DFT results

NaLiNb2O6 (space group R3), neutral Nb interstitial, 40-atom cell by DFT-LDA -> largest host-atom relaxation distance 2.114 angstrom
cubic Al7Mo intermetallic (space group No. 200), neutral carbon interstitial (C_i), supercell of 32 atoms by DFT (PBEsol) -> largest host-atom relaxation distance 0.264 angstrom
Pt2Al3 (space group P-3m1), neutral H interstitial, 30-atom cell by DFT (PBE) -> largest host-atom relaxation distance 0.168 angstrom
alpha-tin, neutral fluorine interstitial (F_i), supercell of 32 atoms by DFT (PBE) -> largest host-atom relaxation distance 0.411 angstrom